At the HSE level, a Zn vacancy with added H near the interface of amorphous Al2O3 on ZnO(11-20) (in the ZnO, 2.3 Å away from interface 1) (remark: one site in one model; one charge is only metastable; the defect moves or rebonds away from this site; this method missed its lab check) shows an E$_t$ − E$_v$ (+3/+2), ZnO of -0.03 eV.